Calculated properties

AsP in R-3m, tellurium on the phosphorus site (Te_P), 1 of 26 replaced by rMS-RPBEl (remark: doubtful: it includes the strain energy of another functional's geometry) -> substitution energy 1.27 eV
Co2FeSi in Fm-3m, W substituting for Si, 1 in 8 by HSE06 (remark: doubtful: it includes the strain energy of another functional's geometry) -> substitution energy 4.32 eV
IrAsTe in P213, Se substituting for As, 1 in 8 by r2SCAN -> substitution energy 0.90 eV
ordered In0.875Al0.125Sb in P1, lead on the indium site (Pb_In) (site 7 of 7), 1 of 14 replaced by SG4 (remark: doubtful) -> substitution energy 0.68 eV
Ti2MnIr2NiAl2 in P-4m2, platinum on the iridium site (Pt_Ir) (site 1 of 2), 1 of 8 replaced by PET-OMat-S (machine-learned potential) -> substitution energy 0.11 eV
Hg5ZnTe6 in P3m1, silver on the mercury site (Ag_Hg) (site 3 of 5), 1 of 15 replaced by r2SCAN -> substitution energy 0.45 eV
TiGeSe6 in P-1, V substituting for Ti, 1 in 4 by r2SCAN+D3(BJ) -> substitution energy 1.39 eV
chalcopyrite cadmium silicon phosphide, palladium on the cadmium site (Pd_Cd), 1 of 10 replaced by PBEsol -> substitution energy 0.38 eV
RuIr3 in I4/mmm, cobalt on the iridium site (Co_Ir) (site 2 of 2), 1 of 24 replaced by SevenNet-l3i5 (machine-learned potential) -> substitution energy 0.10 eV
NbS3-I in P-1, V substituting for Nb (site 1 of 2), 1 in 8 by HSE06 (remark: doubtful: it includes the strain energy of another functional's geometry) -> substitution energy 0.81 eV
NiBi2 in Pa-3, arsenic on the bismuth site (As_Bi), 1 of 16 replaced by r2SCAN -> substitution energy -0.15 eV
niobium oxytriiodide in C2, molybdenum on the niobium site (Mo_Nb), 1 of 6 replaced by PBEsol (remark: doubtful: it includes the strain energy of another functional's geometry) -> substitution energy 2.12 eV